DFT results

With r2SCAN+rVV10, we obtain for a neutral Fe vacancy (site 3 of 3) in V3Fe3Al2 (R3m) (32-atom cell, from the pure elements) (remark: doubtful: it includes the strain energy of another functional's geometry) a formation enthalpy of 2.6 eV.
Calculations on neutral Va(P) (site 2 of 2) in PtCaP (Pmc2₁, No. 26) (relative to the pure elements, supercell of 24 atoms) with DFT (LDA) (remark: doubtful: it includes the strain energy of another functional's geometry) yield a formation enthalpy of 3.3 eV.